Computed values

the aqueous cleavage of the Hf-O bond of Hf(OH)3-OHf(OH)3 (a cluster model of HfO2) by water, 2 further explicit waters, in pure water, hydrolysis by ωB97M-V/SMD//B3LYP-D4 (remark: this method missed its lab check; includes the metal's uptake of water; the metal may hold too few waters; forms with a further bridge, which can be much lower, were left out) => Gibbs energy of the reactant complex relative to the separated reactants (25 °C) -83.2 kJ/mol, Gibbs energy of the transition state relative to the separated reactants (Hf-O breaks, 25 °C) -29.9 kJ/mol, Gibbs energy of the product complex relative to the separated reactants (25 °C) -30.6 kJ/mol